The (110) face of Sc₄CoNi₃ (P4/mmm) (6.6 Å thick layer) was studied in PBEsol, where its net magnetic moment equals 0.00 μB/atom.

The (001) face of lambda-MnO₂ (6.0 Å thick layer) was studied in vdW-DF2 (remark: not the ground state), where its net magnetic moment equals 0.99 μB/atom.